Calculated properties

Crystal & Symmetry & Case & Method & Remark & Result \\
\hline
polar o-phase (Pca21) HfO2 (010) film with 2 layers of metal ions and vacuum on both sides & - & c-axis polarization, 2 H2O added to each side of the slab, in-plane cell area 26 Å² & one-shot HSE06 on r2SCAN+rVV10 orbitals and geometries & the same calculation in r2SCAN+rVV10 missed its lab check & surface energy σ (mean of both faces, relative to the crystal and free H2O at 0 K) -0.02 J/m2; binding energy per adsorbed H2O relative to the pristine film (negative for favorable binding) -1.496 eV \\
bare TiN(100) & - & (benzene)(1,3-cyclohexadiene)ruthenium adsorbed on a full inhibitor layer of acetic acid (bound by AcOH → C2H3O2* + ½ H2; 5.6 per nm²), less one molecule per cell,, 1.78 nm² cell, gas at 10 Pa & transition-state theory on rev-vdW-DF2//r2SCAN+rVV10 & not checked against measurements; its electronic state is in doubt; with estimated vibrations & log10 of the equilibrium site occupancy (fraction of sites) by the intact molecule at 250 °C, neglecting reactions -6.3 \\
amorphous InGaZnO4 of low density (5.24 g/cm³) & - & H atom (neighbours Zn at 1.72 Å (which has 3 O), In at 1.99 Å (5 O); nearest O at 2.83 and 2.83 Å) at an O vacancy holding one H (charge -1; as H on metal; the missing O was bonded to 2 In and 2 Zn; nearest metals Zn at 2.1 Å, In at 2.2 Å, In at 2.3 Å, Zn at 2.3 Å and Ga at 3.4 Å) & DFT-r2SCAN & such values missed their lab check, which had only other elements; a learned potential made the glass; it may ionize in a larger cell; metals trap two of the electrons, and in HSE06 such forms are almost never as stable as charge +1 & electric quadrupole coupling constant C_Q of the ²H nucleus 0.054 MHz; η_Q 0.15 \\
AlSb & F-43m & intrinsic stacking fault on (111), with 10×10²⁰ free holes per cm³ & LDA on r2SCAN geometries & not checked against measurements & planar fault energy 19.9 mJ/m² \\
WC-type tantalum mononitride & - & point defect Y(Ta) & RPBE & not checked against measurements & Ω_rel 6.4 Å³; local moment of the impurity atom 0.0 μB; ΔM_tot (defective minus pristine cell) 0.0 μB; dE_f/dε for biaxial strain in the (001) plane, tension positive -241 meV/%; slope of defect formation energy vs. axial tensile strain, uniaxial stress in the [100] direction -85 meV/% \\
bare Mo(110) & - & Cl atom (in ClSi; bonded to Si; one of 2 alike) of reacted Si2Cl6 (split into 2 × ClSi (on Mo) and 4 × Cl (on Mo)), coverage 0.89 per nm² & PBEsol ΔSCF on r2SCAN+rVV10 geometries & its lab check passed, but had no case like this; other products may be lower & Cl 2p3/2 BE (vs. E_F, one-point calibration to experiment) 199.03 eV \\
gas-phase dissociation Ti(MeCp)Br3⁺ → TiBr3⁺ + MeCp & - & - & ωB97M-V//ωB97X-D3(BJ) & not checked against measurements & reaction energy for dissociation at 0 K 3.08 eV \\
bare WC(0001), ending in W & - & MoCl5 adsorbed on a full inhibitor layer of aniline (bound by aniline → C6H6N* + ½ H2; 3.4 per nm²), 0.88 nm² periodic slab, gas held at 10 Pa & transition-state theory on optB88-vdW//r2SCAN+rVV10 & not checked against measurements; each molecule is taken to wait as the bound ion; the adsorbed precursor is ionized, so this holds only at about one per cell; with estimated vibrations & log10 of the equilibrium site occupancy (fraction of sites) by the intact molecule at 400 °C, neglecting reactions 0.0 \\
amorphous SiO2 with 4.1 OH per nm² & - & band of the Si-O stretch of OH bonded to Si (the 2nd highest in wavenumber of 3 such; one mode per cell) at the reacting site after the step O-SiHCl2* + H2O → O-SiHCl(OH)* + HCl (earlier: SiHCl3 binds at O-H and loses Cl as HCl), 1.5 nm² cell & DFT-PBEsol & not checked against measurements; one small patch, and a learned potential made the glass; the product may have lower forms; rough, from few k-points & integrated IR absorption intensity per cell, summed over both in-plane polarisations 50 km/mol \\
Mg-doped wurtzite ZnO with Mg on 50% of cation sites, confined to alternate (0001) planes & - & σ = 0, Zn24Mg24O48 supercell & DFT-r2SCAN & not checked against measurements & thickness-extensional coupling factor squared, k_t² 15.5 % \\
a-Si3N4 surface at coverages of 4.3 nm⁻² for NH2 and 4.3 nm⁻² for NH & - & N atom (bonded to 2 C and Hf, and to Si of the surface) of intact adsorbed Hf(NMe2)4, 0.86 nm⁻² coverage & r2SCAN+rVV10 & one small patch, and a learned potential made the glass; the surface is metastable, as it has a lower form; a bond of the surface opens & N–C bond length 1.48 Å; N–Hf bond length 2.36 Å; distance from adsorbate N to the bonded surface Si atom 1.83 Å; vertical offset Δz from the highest non-H atom of the pre-adsorption surface 0.4 Å \\
atomic nitrogen on the bare Pt(111) surface & - & adsorbate density 0.94 nm^-2 & RPBE & - & minimum N-Pt distance between adsorbate N and surface Pt 1.95 Å \\
splitting of the silicon model compound Si(OH)3-SiH3 at the Si-Si bond by HCl in water & - & direct reaction with 1 M pre-associated etchant without forming an adduct, 3 extra explicit solvent waters & DLPNO-CCSD(T)/CBS//B3LYP-D4 plus ωB97M-V/SMD solvation & this method missed its lab check & Gibbs free energy of association of the separated reactants into the reactant complex at 25 °C 12.8 kJ mol⁻¹; ΔG‡ relative to separated reactants (Si-Cl forming, Si-Si breaking, 2 H transfers, 25 °C) 129.8 kJ mol⁻¹; relative Gibbs energy of the post-reaction complex (25 °C, separated reactants as zero) -74.5 kJ mol⁻¹ \\
clean (110) surface of RuAl & - & Cl atom (bonded to Al and 2 Ru of the surface) of reacted AlMe2Cl (split into C2H6Al (on Ru) and Cl (on Al and Ru)), 1.00 nm⁻² coverage & r2SCAN ΔSCF on r2SCAN+rVV10 geometries & its lab check passed, but had no case like this; other products may be lower & Cl 2p3/2 BE (vs. E_F, one-point calibration to experiment) 198.85 eV \\
F at the Σ9 (221)[1-10] symmetric tilt grain boundary in fcc Cu & - & substituting for Cu, 2.61 solute atoms per nm² & r2SCAN + Landauer transport & this method missed its lab check on pure metals' clean boundaries & RA_doped − RA_clean 0.264 fΩ m²; specific resistance (resistance × area) 0.513 fΩ m²; R̄ 36.9 %; ballistic Landauer conductance per unit area 0.7192 ×10¹⁵ S/m² \\
amorphous mixed oxide of indium, gallium and zinc in the atomic proportions 2:2:1 & - & O atom (of a hydroxyl; neighbours Ga at 1.89 Å (which has 4 O), Zn at 2.15 Å (5 O); H at 0.967 Å; 0.97 Å from the defect) at interstitial H (charge +1; as a hydroxyl; nearest metals Ga at 2.3 Å, Zn at 2.6 Å, Ga at 2.9 Å, In at 3.1 Å and Ga at 3.2 Å) & r2SCAN with a full core hole & such values missed their lab check; a learned potential made the glass; includes a lasting rearrangement of the glass & O K-edge onset energy relative to that of the same atom in the defect-free cell 1.08 eV; O K-edge XAS centroid shift vs. the same atom in the defect-free structure 0.69 eV \\